{"compound": "cod adlayer on Rh(100)", "system": "1.82 nm² cell, cod: 1,5-cyclooctadiene", "method": "rev-vdW-DF2", "remark": "not checked against measurements; a forced packing, past saturation", "average binding energy per adsorbate at 4.4 per nm², with negative meaning bound [eV]": -0.32, "average binding energy per adsorbate at 5.0 per nm², with negative meaning bound [eV]": 0.83}